Simulation summary

1. clean (0001) surface of ruthenium, reaction MoO2Cl2 → MoO2Cl* + Cl* at a full inhibitor layer of butylphosphonic acid (bound by BuPO3H2 → PC4H10O3* + ½ H2; 5.7 per nm²), less one molecule per cell,, surface cell area 1.57 nm², p = 10 Pa: transition-state theory on rev-vdW-DF2//r2SCAN+rVV10 (remark: not checked against measurements; from a constrained structure, not a true saddle; the reference layer relaxed to a lower form; with estimated vibrations) Arrhenius parameter Ea for the rate constant from the adsorbed state at 400 °C 0.19 eV, common logarithm of the forward reaction rate coefficient (per second, from the adsorbed state) at 400 °C 11.8, log10(k_rev/s⁻¹) at 400 °C 13.1, log10 of forward reaction events per site per second at 400 °C, disregarding the reverse reaction 4.2
2. gas-phase dissociative electron attachment e⁻ + Nb(NMe2)5 → Nb(NMe2)4⁻ + NMe2: ωB97M-V//ωB97X-D3(BJ) (remark: not checked against measurements; a ground state's spin is unsure) thermochemical onset at 0 K 2.32 eV
3. low-density non-crystalline InGaZnO₄ (mass density 4.75 g/cm³), O atom (bonded to 1 In and 2 Zn; 2.87 Å from the defect) at an O vacancy (charge 0; the missing O was bonded to 1 Ga and 2 Zn; nearest metals Ga at 1.5 Å, Zn at 1.7 Å, Zn at 2.8 Å, In at 3.1 Å and Ga at 3.6 Å): r2SCAN (remark: such values missed their lab check; a learned potential made the glass) ¹⁷O C_Q 5.48 MHz, asymmetry ηQ of the quadrupole coupling tensor 0.43
4. rutile TiO₂ supercell (8 formula units) containing 1 oxygen vacancy and 2 Sc substituting for Ti, pseudomorphic (101) film on IrO₂, lowest-energy arrangement identified, space group P1, parent rutile axes, single-domain constant-strain response at 0 K: LDA (remark: the same calculation in r2SCAN+rVV10 missed its lab check; undoped rutile TiO2 comes out much too soft) cross-plane relative permittivity εr from the D–E chord between ±1 MV/cm 41.4, induced polarization along the film normal at E = 1 MV/cm (stiffer bias polarity) 3.52 μC/cm2, out-of-plane energy storage density at 1 MV/cm (stiffer polarity) 1.75 J/cm³
5. Zn at the coincidence interface of Ru(0001) with bcc Ta(110), substituting on the most compressed Ru site, one solute atom per 0.76 nm², matched at 6:5 surface cells, rotated by 19.5°, Ta strained by 0.2% and -1.8%: r2SCAN (remark: not checked against measurements; an idealized interface, with no sites tried inside the Ta) segregation energy ΔE_seg from a bulk Ru substitutional site (negative if bound) -0.09 eV
6. O-deficient site (V_O) with 2 H added, close to the a-Al₂O₃/a-InGaZnO₄ interface, at a depth of 0.4 Å in amorphous Al₂O₃ from interface 2: HSE06 (remark: one site in one model; shallow levels aren't counted; the passivant doesn't stay bonded at the defect; includes a wider rearrangement of the stack) q for E_VBM ≤ EF ≤ E_CBM in a-InGaZnO₄ 4 e
7. gas-phase ion-pair formation e⁻ + MoCpF → MoCp⁺ + F⁻ + e⁻: ωB97M-V//ωB97X-D3(BJ) (remark: not checked against measurements) thermochemical onset at 0 K 8.91 eV
8. theta-alumina [#12], Al vacancy (V_Al), charge -1, spin 1, on the Al site with 4 O at a mean 1.77 Å, about C2h symmetry, nucleus: O with 2 Al at 1.89 Å, with the most spin, mean of 2 alike: r2SCAN on HSE06 geometries ¹⁷O NQCC -14.5 MHz, spin density integrated over the atom's Voronoi cell 0.850 electrons
9. the gas-phase reaction SiMe3(NEt2) → SiMe3(NHEt) + C2H4: PBE0-D3(BJ) absolute value of the TS imaginary frequency 759 cm-1, d(C-H) of the breaking bond in the transition state 1.764 Å, d(N-C) of the breaking bond in the transition state 1.581 Å, forming N-H bond length in the transition state 1.122 Å
10. dissociation of adsorbed O₂ into 2 adsorbed O atoms on Ir(111) at an O precoverage of 9.7 nm⁻², 1.03 nm² of surface per periodic cell: harmonic transition-state theory on r2SCAN+rVV10//rev-vdW-DF2 (remark: the same calculation in rev-vdW-DF2 missed its lab check on clean surfaces' barriers; the barrier may be too high, as the path starts above the reactants' lowest state; the layer rearranges into a higher form than its reference, and a lower one may exist; the search may have missed a lower arrangement of the layer; any barrier to entering the layer is left out) log₁₀ of the reaction probability per gas-surface collision at 300 °C, without blocking by the layer -3.3
11. Zr₅NiSb₃ (zirconium nickel antimonide) [#193], r2SCAN lattice parameters and atomic positions: LAK + Boltzmann transport with a constant mean free path (remark: not checked against measurements) transverse orbital magnetoresistance ratio averaged over three axes for field times mean free path of 100 T nm 3.4 %, transverse orbital magnetoresistance ratio averaged over three axes for field times mean free path of 1000 T nm 92 %, orbital magnetoresistance with field parallel to current (average of three axes, B times mean free path = 100 T nm) 1.6 %, orbital magnetoresistance with field parallel to current (average of three axes, B times mean free path = 1000 T nm) 23 %
12. gas-phase reaction SnCl4(OH2) → SnCl4 + H2O: PBE0-D3(BJ) (remark: not checked against measurements) bond dissociation enthalpy at 298 K 25.4 kJ mol⁻¹, reaction entropy at a temperature of 298 K and a pressure of 1 bar 117 J/(mol K)
13. C (carbon) [#227], Ti on a lattice site (Ti_C), charge -1, spin 1/2, about D2d symmetry, nucleus: C with 4 C at 1.53 to 1.55 Å, 4.37 Å from the atom with the most spin, mean of 8 alike: HSE06 isotropic HFCC for ¹³C 2.77 MHz, anisotropic ¹³C HFC A_aniso (A∥ = A_iso + 2A_aniso) 0.23 MHz, spin density integrated over the atom's Voronoi cell 0.001 electrons
14. Zn/Si co-doped zinc-blende AlN (4.17% Zn and 4.17% Si, as fractions of cation sites), zero external stress, random alloy modelled by one Al₄₄Zn₂Si₂N₄₈ SQS: r2SCAN (remark: not checked against measurements) relative energy (wurtzite phase = 0) 50.3 meV per formula unit
15. gaseous ReF, name: rhenium monofluoride: ωB97X-D3(BJ) (remark: a ground state's spin is unsure) R_Re–F 1.845 Å
16. bare monoclinic HfO2(001), Cl atom (bonded to 2 Hf of the surface) of reacted SiMe3Cl (split into C3H9Si (on O) and Cl (on Hf)), coverage 0.95 per nm²: r2SCAN on r2SCAN+rVV10 geometries (remark: the surface is metastable, as it has a lower form; other products may be lower) initial-state Bader charge of Cl (no core hole) -0.68 e, Bader charge of Cl with the core hole (hole charge included) 0.04 e, extra electrons in the adsorbate's Bader volumes with the core hole relative to the ground state (overestimate of charge transfer) 0.23
17. NiAl [Pm-3m], free-standing 2.14 nm diameter [100] nanowire, 88 atoms per repeat, as Al44Ni44: r2SCAN mean relative bond-length change Δd/d0 on relaxing the ideal bulk-truncated structure -0.5 %, largest center-to-center distance between atoms across the nanowire 20.6 Å
18. gas-phase dissociative electron attachment e⁻ + Si(CH2Ph)(OMe)3 → Si(CH2Ph)(OMe)2 + OCH3⁻: B2GP-PLYP-D3(BJ)//ωB97X-D3(BJ) (remark: not checked against measurements) thermochemical onset at 0 K 3.72 eV
19. rock-salt Ga₀.₇₅Sc₀.₂₅N doped with 2.08 at.% Gd (cation basis), zero external stress, random alloy modelled by one Ga₃₅Sc₁₂GdN₄₈ SQS: r2SCAN (remark: the same calculation in HSE06 missed its lab check; 4f levels left out) theoretical E_gap (counting any defect levels) 1.8 eV
20. Y-Ir compound Y₅Ir₂ [#15], structure optimized with r2SCAN, axes chosen so that a > c > b: r2SCAN + Boltzmann transport with a constant relaxation time (remark: this method missed its lab check on Hall coefficients for a constant mean free path; a component's sign depends on the scattering that is assumed) low-field ordinary Hall constant at 295 K, averaged over field directions (positive if hole-like) -5.01 ×10⁻¹⁰ m³/C
21. MoP [P-6m2], free-standing 1.75 nm thick (0001) film, 11 atomic layers, both faces Mo-terminated, with 5.5 N atoms/nm² adsorbed in an ordered layer on the top face, 300 K, current along [11-20]: r2SCAN (remark: not checked against measurements) width-normalised ballistic conductance for a chemical potential shift of -0.2 eV 9.94 G₀/nm, width-normalised ballistic conductance for a chemical potential shift of -0.1 eV 10.0 G₀/nm, width-normalised ballistic conductance for a chemical potential shift of +0.1 eV 9.68 G₀/nm, width-normalised ballistic conductance for a chemical potential shift of +0.2 eV 9.41 G₀/nm
22. gas-phase dissociation HfEt(NMe2)2⁻ → HfEt(NMe2) + NMe2⁻: ωB97M-V//ωB97X-D3(BJ) (remark: not checked against measurements; the spin-orbit correction may lower a closed shell slightly too much; more diffuse functions might bind the anion more) reaction energy for dissociation at 0 K 3.48 eV
23. vacuum-separated ZrO₂ (1̄01) slab containing 8 cation layers and constructed from the monoclinic structure (space group P21/c), -1.5% equibiaxial strain, adsorbate-free: one-shot HSE06 on r2SCAN+rVV10 orbitals and geometries (remark: not checked against measurements; the k-mesh can miss a band edge) ionisation potential averaged over the two faces 7.34 eV, electron affinity averaged over both surfaces 2.09 eV, theoretical E_gap (counting any surface states) 5.2 eV
24. amorphous Si₂N₂O substrate exposing 1.7 NH₂, 3.4 OH and 3.4 NH sites per square nanometer, reaction N-H* + HfCl4 → N-HfCl3* + HCl, surface cell area 1.18 nm², p = 10 Pa: transition-state theory on r2SCAN+rVV10 (remark: this method missed its lab check on sticking probabilities; a lower path may exist; includes a surface proton's move; its edge-sharing tetrahedra may be unusually reactive; one patch of a glass that a learned potential made; the slab has a lower form; with estimated vibrations) log10(net TOF / s⁻¹) at 150 °C, without competing reactions -6.2, log10(net TOF / s⁻¹) at 250 °C, without competing reactions -2.6, log10(net TOF / s⁻¹) at 350 °C, without competing reactions -0.4, log10(net TOF / s⁻¹) at 450 °C, without competing reactions 0.0
25. monoclinic gallium oxide, Mn-for-Ga substitution (Mn_Ga), 6-fold O-coordinated Ga site, mean distance 2.00 Å, total magnetic moment 3 μB for q = +1 and 4 μB for q = 0: HISS + one-dimensional multiphonon theory with HSE06 coupling (remark: the host also self-traps holes; such values missed their lab check badly, and real capture can be far faster) σp (direct multiphonon, 300 K, q = 0) 1.9e-17 cm²
26. In-doped rutile TiO₂ with 1 In replacing Ti and 1 interstitial H per 8 formula units, lowest-energy ordering found, stress-free lattice, symmetry P1, ideal rutile axes chosen so that a ≤ b, single domain, mechanically clamped response at 0 K: LDA (remark: the same calculation in r2SCAN+rVV10 missed its lab check; undoped rutile TiO2 comes out much too soft) lowest principal static dielectric constant 51.1, middle eigenvalue of the static dielectric tensor 75.8, largest principal static dielectric constant 113
27. an isolated pair of neutral He and Cl atoms, lowest electronic state found, relative to the separate atoms: scalar-relativistic r2SCAN (remark: not checked against measurements) energy relative to the separated atoms at R = 0.05 Å 7008.6 eV, energy relative to the separated atoms at R = 0.07 Å 4487.8 eV, energy relative to the separated atoms at R = 0.1 Å 2682.8 eV, energy relative to the separated atoms at R = 0.125 Å 1892.9 eV, energy relative to the separated atoms at R = 0.15 Å 1403.0 eV, energy relative to the separated atoms at R = 0.2 Å 858.5 eV
28. the reaction CH3OH* → CH3O* + H* on Mo(110) precovered with 10.7 F per nm², 1.12 nm² cell: harmonic transition-state theory on optB88-vdW//rev-vdW-DF2 (remark: the same calculation in rev-vdW-DF2 missed its lab check on clean surfaces' barriers; the layer rearranges into a lower form than its reference; the layer has a lower arrangement that the search missed; the barrier may be too high, as the path starts above the reactants' lowest state; counts from the reactant's rearranged layer; the top may be too high, as its layer is in a higher form than the reactant's) log10 of the forward rate constant in s⁻¹ at 200 °C 6.5, log10 of the forward rate constant in s⁻¹ at 300 °C 7.7, log10 of the forward rate constant in s⁻¹ at 400 °C 8.5
29. zircon (ZrSiO₄), Zr vacancy (V_Zr), charge +1, spin 1/2, about C1 symmetry, nucleus: Zr with 8 O at 2.00 to 2.38 Å, 2.38 Å from the atom with the most spin: HSE06 (remark: the state is in doubt; the sign means little, as η is near 1) ⁹¹Zr nuclear quadrupole coupling constant (NQCC) -42.6 MHz, asymmetry of the EFG tensor 0.94
30. reaction Cu(dmap)2* → Cu(CH3N(CH3)CH2CH(CH2)O)(dmap)* + H* on Al-terminated θ-CuAl2(001) precovered with 21.9 Cu per nm², 1.83 nm² cell, dmap: 1-dimethylamino-2-propoxide: harmonic transition-state theory on rev-vdW-DF2 (remark: this method missed its lab check on clean surfaces' barriers; the surface itself rearranges; a bond is so stretched that an adsorbate may be little more than its pieces; the layer has a lower arrangement that the search missed; the barrier may be far too high, as the path may not begin at the reactant's lowest pose; the layer rearranges into a lower form than its reference; the layer is metastable; may be too fast, as any rise to the separated fragments isn't counted) log10 of the forward rate constant in s⁻¹ at 200 °C -6.0, log10 of the forward rate constant in s⁻¹ at 300 °C -2.7, log10 of the forward rate constant in s⁻¹ at 400 °C -0.4
31. cristobalite-like germanium diselenide [#122], W-for-Ge substitution (W_Ge): r2SCAN+rVV10 (remark: the spin is unsure) unpaired electron count at charge +2 0.0, unpaired electron count at charge +1 1, unpaired electron count at charge 0 0.0, local magnetic moment on the W atom in charge state +1, within its PAW sphere 0.69 μB
32. a-In-Zn-O (cation ratio In:Zn = 5:1), O atom (bonded to 3 In; 2.94 Å from the defect) at interstitial H (charge -1; as a hydroxyl; nearest metals In at 2.5 Å, In at 2.6 Å, In at 2.6 Å, In at 2.7 Å and In at 3.0 Å): r2SCAN (remark: not checked against measurements; a learned potential made the glass; it may ionize in a larger cell; metals trap two of the electrons, and in HSE06 such forms are almost never as stable as charge +1; includes a lasting rearrangement of the glass; without the cell's charged background, about 0.2 eV higher per unit of positive charge; with the core hole its sign may differ) initial-state chemical shift of the O 1s binding energy from its mean in the defect-free film -0.42 eV, initial-state ΔBE(O 1s) vs. the same atom without the defect -0.07 eV